Simulation summary

Formula	System	Functional	Remark	Result
Ge(100)-(2×1) surface with every surface dimer terminated by one I per atom	etch step (*Ge)2(*GeI)GeI + HF(g) → (*Ge)2(*GeI)GeF + HI(g) (HF replacing I), simulation cell with a 1.28 nm² cross-section parallel to the surface	transition-state theory on RPBE//r2SCAN+rVV10	r2SCAN+rVV10 missed its lab check on barriers	log10(rate/s⁻¹) per free site, from the gas at 1 Torr and 25 °C -16.4; log10(rate/s⁻¹) per free site, from the gas at 1 Torr and 250 °C -8.0; log10(rate/s⁻¹) per free site, from the gas at 1 Torr and 600 °C -3.5
reaction Ru(cymene)* + O* → Ru(cyclo[C(CH(CH2)(CH3))CHCHC(CH3)CHCH])* + OH* on Ru(10-15)	cymene: p-cymene	harmonic transition-state theory on optB88-vdW//rev-vdW-DF2	the same calculation in rev-vdW-DF2 missed its lab check on barriers; an adsorbate's ring lies on the surface, and has nearly left its metal	log10 of the forward rate coefficient in s⁻¹ per surface site at 200 °C, for unit coverages of the reactants -2.9; log10 of the forward rate coefficient in s⁻¹ per surface site at 300 °C, for unit coverages of the reactants -0.1; log10 of the forward rate coefficient in s⁻¹ per surface site at 400 °C, for unit coverages of the reactants 1.8